Computed values

Y2NBr2Cl in C2/m, no. 12 (at T = 600 K) was studied in r2SCAN+rVV10, where its 50% quantile of the κL-weighted phonon frequency distribution for a 100 nm grain size equals 56 1/cm and its 90% quantile of the κL-weighted phonon frequency distribution for a 100 nm grain size equals 194 1/cm.
wurtzite AlAs in P63mc, no. 186 (at T = 600 K) was studied in r2SCAN, where its 50% quantile of the κL-weighted phonon frequency distribution for a 100 nm grain size equals 99 1/cm and its 90% quantile of the κL-weighted phonon frequency distribution for a 100 nm grain size equals 156 1/cm.
Within r2SCAN, EuHfS3 in Pnma, no. 62 (at T = 300 K) is found to have a 50% quantile of the κL-weighted phonon frequency distribution for a 100 nm grain size of 58 1/cm and a 90% quantile of the κL-weighted phonon frequency distribution for a 100 nm grain size of 134 1/cm.
LaSnF7 in P21/c, no. 14 (at T = 300 K) was studied in r2SCAN, where its 50% quantile of the κL-weighted phonon frequency distribution for a 100 nm grain size equals 39 1/cm and its 90% quantile of the κL-weighted phonon frequency distribution for a 100 nm grain size equals 232 1/cm.
PdPtTeO6 in P-31c, no. 163 (at T = 300 K) was studied in r2SCAN, where its 50% quantile of the κL-weighted phonon frequency distribution for a 100 nm grain size equals 88 1/cm and its 90% quantile of the κL-weighted phonon frequency distribution for a 100 nm grain size equals 175 1/cm.
Bi2NiAlO6 in R3, no. 146 (at T = 600 K) was studied in r2SCAN+U, where its 50% quantile of the κL-weighted phonon frequency distribution for a 100 nm grain size equals 51 1/cm and its 90% quantile of the κL-weighted phonon frequency distribution for a 100 nm grain size equals 223 1/cm.
Al2CO in I-42d (at 300 K) was studied in r2SCAN, where its 50% quantile of the κL-weighted phonon frequency distribution for a 100 nm grain size equals 208 1/cm and its 90% quantile of the κL-weighted phonon frequency distribution for a 100 nm grain size equals 357 1/cm.
Within r2SCAN, Sr4RhNbO8 in Cmmm, no. 65 (at T = 300 K) is found to have a 50% quantile of the κL-weighted phonon frequency distribution for a 100 nm grain size of 121 1/cm and a 90% quantile of the κL-weighted phonon frequency distribution for a 100 nm grain size of 506 1/cm.
Sr2AgF8 in Immm (at 300 K) was studied in r2SCAN, where its 50% quantile of the κL-weighted phonon frequency distribution for a 100 nm grain size equals 65 1/cm and its 90% quantile of the κL-weighted phonon frequency distribution for a 100 nm grain size equals 239 1/cm.
Within r2SCAN, CaZrS3 in Pnma, no. 62 (at T = 300 K) is found to have a 50% quantile of the κL-weighted phonon frequency distribution for a 100 nm grain size of 74 1/cm and a 90% quantile of the κL-weighted phonon frequency distribution for a 100 nm grain size of 201 1/cm.
Sr2MnO4 in I4/mmm (at 300 K) was studied in r2SCAN+U, where its 50% quantile of the κL-weighted phonon frequency distribution for a 100 nm grain size equals 113 1/cm and its 90% quantile of the κL-weighted phonon frequency distribution for a 100 nm grain size equals 388 1/cm.
NiCr2O4 in Ima2, no. 46 (at T = 300 K) was studied in r2SCAN+U, where its 50% quantile of the κL-weighted phonon frequency distribution for a 100 nm grain size equals 124 1/cm and its 90% quantile of the κL-weighted phonon frequency distribution for a 100 nm grain size equals 308 1/cm.